## rhombohedral GaInO6Sc2 (space group R3, No. 146), -2.25% biaxial strain in the (0001) plane, other dimensions held
PET-OMat-S (machine-learned potential) results
E(ε) − E(0): 17.16 meV atom⁻¹
mean in-plane stress (negative in compression): -10.99 GPa

## cubic strontium titanate, +2.25% uniaxial strain along [111]
optB88-vdW results
E(ε) − E(0): 5.423 meV atom⁻¹
tension-positive uniaxial stress: 6.477 GPa

## orthorhombic Ir5Ru3 (space group Amm2, No. 38), +1.2% biaxial strain in the (001) plane
DFT-PBEsol results
E(ε) − E(0): 8.623 meV atom⁻¹
mean in-plane stress (negative in compression): 8.411 GPa

## rhombohedral Al6As6GaSb (space group R3m, No. 160), -1.5% biaxial strain in the (0001) plane
PET-OMat-S+D3(BJ) (machine-learned potential) results
E(ε) − E(0): 4.984 meV atom⁻¹
mean in-plane stress (negative in compression): -2.279 GPa

## rutile GeO2 (space group P42/mnm), +2.4% biaxial strain in the (001) plane
PET-OMAD-S (machine-learned potential) results
E(ε) − E(0): 11.04 meV atom⁻¹
mean in-plane stress (negative in compression): 7.305 GPa

## CdPSe3, two-dimensional crystal, +1% biaxial strain in its plane
PET-MAD-S 1.6+D3(BJ) (machine-learned potential) results
remark: doubtful
E(ε) − E(0): 1.539 meV atom⁻¹
average in-plane stress (tensile positive): 0.657 N/m

## monoclinic GeSi7 (space group Cm, No. 8), +2.4% biaxial strain in the (001) plane
DFT-PBEsol results
E(ε) − E(0): 12.94 meV atom⁻¹
mean in-plane stress (negative in compression): 4.122 GPa

## orthorhombic CTiW (space group Pna21, No. 33), +1.5% biaxial strain in the (001) plane
MACE-MPA-0 (machine-learned potential) results
E(ε) − E(0): 7.852 meV atom⁻¹
mean in-plane stress (negative in compression): 6.493 GPa